DFT results

1. Mg₂Hf₂Pt₄SbAs₃ in C2, (001) in-plane biaxial strain of -2.4%, no out-of-plane cell relaxation: PBEsol E_strain 21.64 meV atom⁻¹, average in-plane stress (σ_xx + σ_yy)/2 (tensile > 0) -7.766 GPa